Computed values

* amorphous In-Zn-O with In:Zn = 5:1, In atom (with a share of the trapped electrons; neighbours O at 2.09, 2.12, 2.18 and 2.25 Å; nearest metal In at 2.94 Å; 1.93 Å from the defect) at an O vacancy with one H 2.8 Å away (charge -1; as H on metal; the missing O was bonded to 3 In; the metals nearest to the vacant site are In at 1.5 Å, In at 1.9 Å, In at 2.3 Å, In at 2.8 Å and In at 3.4 Å): HSE06 ΔSCF on r2SCAN geometries (remark: not checked against measurements; a learned potential made the glass; metals trap two of the electrons, and in HSE06 such forms are almost never as stable as charge +1; without the cell's charged background, about 0.2 eV higher per unit of positive charge) In 3d core-level shift (CLS) from the mean In binding energy in the pristine film -0.24 eV
* polar orthorhombic (Pca21) HfO2 with La on 6.25% of the cation sites and compensating vacancies on 1.56% of the O sites, (001) film at +1% biaxial strain, one quasi-random Hf30La2O63 cell, uniform polarization reversal through the tetragonal structure: DFT-PBEsol (remark: the same calculation in r2SCAN+rVV10 missed its lab check; the tetragonal structure is no minimum here, so the path may pass by others; real films switch at far lower fields) homogeneous-switching coercive field from the path's steepest slope, forward 12.4 MV/cm, homogeneous-switching coercive field from the path's steepest slope, backward 9.6 MV/cm
* monoclinic HfO2 (space group P21/c), Zr on Hf's site: DD-RSH-CAM nearest-neighbor Zr-O distance (charge state 0) 2.03 Å, Zr displacement from the ideal lattice site, charge state 0 0.01 Å, nearest-neighbor Zr-O distance (charge state -1) 2.11 Å, Zr displacement from the ideal lattice site, charge state -1 0.07 Å
* amorphous SiO2 of ordinary density, built by bond switching, reaction Si-O + H2 → Si-H + H-O of one molecule with one Si-O bond, at one 1.62 Å bond picked as typical, with the attacked Si bonded to 4 O, and the leaving O to 2 Si at an angle of 127° to the bond, before the molecule comes: r2SCAN+rVV10 (remark: the glass is a bond-switching model) Bader charge on the attacked Si atom 3.26 e, q_Bader(leaving O) -1.64 e
* missing oxygen atom in amorphous In-Y oxide with an In-to-Y atomic ratio of 5:1, mean over sites: DFT-HSE06 (remark: a learned potential made the glass; not checked against measurements) lowest single-hop vacancy migration barrier, charge +2 0.66 eV
* O vacancy with 2 neighboring O replaced by 2 N, near the a-La2O3/a-SiO2 interface, 0.5 Å into the amorphous La2O3 from interface 1: DFT-HSE06 (remark: one site in one model; this method missed its lab check) isotropic hyperfine coupling constant A_iso of the 17O nucleus with the most spin density, charge state +1 -69.4 MHz
* diamond cubic Si (space group Fd-3m), Au on Si's site next to interstitial Cr, charge 0, spin 3/2, about C3v symmetry: DFT-HSE06 (remark: may be spin-contaminated; sensitive to the k-mesh) sum of Au atomic spin populations -0.22 electrons, sum of Cr atomic spin populations 3.73 electrons, sum of Si atomic spin populations -0.51 electrons
* tetragonal HfO2 in P42/nmc with Al at 6.25% and Gd at 6.25% of the cation sites and O vacancies at 3.12% of the O sites for charge neutrality, stress-free, one quasi-random Hf28Al2Gd2O62 cell: r2SCAN+rVV10 (remark: the tetragonal cell is distorted, and is tetragonal only on average) average effective coordination number of Al 4.3, d_mean(Al), bond length 1.833 Å, average effective coordination number of Hf 6.6, d_mean(Hf), bond length 2.129 Å, average effective coordination number of Gd 6.9, d_mean(Gd), bond length 2.347 Å
* HfB2 (space group P6/mmm), La migration by the vacancy mechanism, on Hf's site, paired with a vacancy of Hf: DFT-r2SCAN (remark: not checked against measurements; activation energies built on it missed their lab check) activation energy for migration within the (001) plane 6.29 eV, upper bound on the migration barrier for three-dimensional diffusion 9.76 eV, highest saddle-point energy for solute jumps, relative to the most stable solute–vacancy pair 3.44 eV
* an O vacancy near the interface of HfO2 on GaN(0001), 3.0 Å into the amorphous HfO2 from interface 1, the Ga face, (0001), of GaN against HfO2, at a site bonded to 3 Hf: DFT-HSE06 (remark: one site in one model; the defect moves or rebonds away from this site) net spin magnetic moment in charge state +1 1 μB, shortest Hf···Hf separation across the vacancy, charge state +1 2.85 Å, largest Hirshfeld-projected spin on any one atom, an Hf atom, charge state +1 0.36 μB
* ZnO (hexagonal, P63mc) with 2.78% As occupancy on the Zn site (1.2×10²¹ cm⁻³), periodic array of neutral dopants, at the undoped r2SCAN lattice, site symmetry m, no spin-orbit coupling: HSE06 on r2SCAN geometries (remark: not checked against measurements; another form is close in energy, and other methods may prefer it; one dopant per cell can't show mixed charge states) ratio of free-electron concentration to dopant concentration 1
* rock salt AlN with Be on 12.5% of the cation sites and Sn on 12.5% of the cation sites, stress-free, one quasi-random Al36Be6Sn6N48 cell: DFT-r2SCAN (remark: not checked against measurements) a-axis length 4.122 Å